crystal & space group & functional & remark & result \\
\hline
In3MgSr2 & Cm & LDA & - & density of states N(E) averaged over approximately E_F ± 0.4 eV 0.461 states/eV per atom \\
ordered SnSi0.5Ge0.5Se3 & R3 & LDA & - & density of states N(E) averaged over approximately E_F ± 0.4 eV 0.384 states/eV per atom; modulus of rigidity (Hill average) 17.45 GPa; modulus of elasticity (Hill average) 47.28 GPa; Γ-point frequency of the computational cell's topmost phonon branch 297.1 cm-1; SnGeSe3–SnSiSe3 mixing energy (R-3 endmembers as reference) 6.665 meV/atom; Poisson's ratio ν_H in the Hill approximation 0.354 \\
Ca2ZnNiRu & Cm & r2SCAN & - & density of states N(E) averaged over approximately E_F ± 0.4 eV 0.480 states/eV per atom; electron spin polarization in an energy window around E_F -9.03 %; Γ-point frequency of the computational cell's topmost phonon branch 229.4 cm-1; highest spin moment of any atom 0.636 μB; Ca2ZnNi2–Ca2ZnRu2 mixing energy (Immm endmembers as reference) 30.8 meV/atom \\
Be3Fe & P4/mmm & r2SCAN+SOC & not the ground state & density of states N(E) averaged over approximately E_F ± 0.4 eV 0.401 states/eV per atom; highest spin moment of any atom 1.599 μB; magnitude of the largest atomic orbital magnetic moment 0.026 μB \\
Ir2AuZn3 & P4/mmm & HSEsol & - & density of states N(E) averaged over approximately E_F ± 0.4 eV 0.219 states/eV per atom \\
Co2Al2SiGe & Imma & PBEsol & - & density of states N(E) averaged over approximately E_F ± 0.4 eV 0.474 states/eV per atom; electron spin polarization in an energy window around E_F 9.49 %; modulus of rigidity (Hill average) 74.73 GPa; modulus of elasticity (Hill average) 188.7 GPa; Γ-point frequency of the computational cell's topmost phonon branch 413.4 cm-1; highest spin moment of any atom 0.373 μB \\
Sr3Zn & P4/mmm & PBEsol & - & density of states N(E) averaged over approximately E_F ± 0.4 eV 0.993 states/eV per atom \\
beta-brass (ZnCu) & - & rev-vdW-DF2 & - & density of states N(E) averaged over approximately E_F ± 0.4 eV 0.249 states/eV per atom \\